First-principles data

When a surface W atom (bonded to H and 10 W, and to C and Si of the adsorbate; 0.1 Å above the adsorbate-free surface's top heavy atom; one of 2 alike) beside reacted SiHMe3 (split into C3H9Si (on W) and H (on W)) on uncovered (110) face of tungsten (coverage = 0.88/nm2) is calculated with PBEsol ΔSCF on r²SCAN+rVV10 geometries (remark: its lab check passed, but had no case like this; other products may be lower), the binding energy Eb of the tungsten 4f7/2 level with respect to the Fermi energy after calibration to one experimental line is 31.34 eV and the W 4f7/2 CLS relative to the substrate component is -0.05 eV.

We ran r²SCAN + Landauer transport on TiSi2 (C54) (313) twin boundary (a-axis shortest, c-axis longest) (remark: this method missed its lab check on pure metals' clean boundaries) and found that its Sharvin-corrected specific resistance is 1.79 fΩ m², its ⟨R⟩, average electron reflection probability is 53.4 % and its specific Landauer conductance (per unit area) is 0.2983 ×10¹⁵ S/m².